B3LYP-D4/C-PCM predicts that the second intermediate along the reaction coordinate for Sc–N cleavage by HF2⁻ in water (ScN modeled as a Sc(OH)F(H2O)-NHSc(OH)2(H2O) cluster) (3 further explicit waters, etchant at 1 mol/L, a path on which the metal first binds the new group; at this point: with the bond whole and a new group other than water on the metal) has a length of the Sc–N bond to the leaving group of 2.261 angstrom.
B3LYP-D4/C-PCM gives the first transition state in the aqueous cleavage of the Sc-N bond of ScF2(H2O)-NHSc(OH)2(H2O) (a cluster model of ScN) by H2O2 (keeping its O-O bond) (3 further explicit waters, etchant at 1 mol/L, a path on which the metal first binds the new group; at this point: Sc-O forms and H transfer) a length of the Sc–N bond to the leaving group of 2.145 angstrom, an absolute value of the imaginary frequency of 128 cm⁻¹, a forming Sc–O bond distance of 3.010 angstrom and a bond angle between the attacking and departing groups of 90 °.
B3LYP-D4/C-PCM gives the TS1 structure for attack of HCl on Sc(OH)F(H2O)-NHSc(OH)2(H2O) (a molecular model of ScN) leading to Sc–N cleavage in water (3 further explicit waters, etchant at 1 mol/L, its parts already together, a path on which the metal first binds the new group; at this point: Sc-Cl forms) a length of the Sc–N bond to the leaving group of 2.145 angstrom, an absolute value of the imaginary frequency of 80 cm⁻¹, a forming Sc–Cl bond distance of 3.178 angstrom and a bond angle between the attacking and departing groups of 74 °.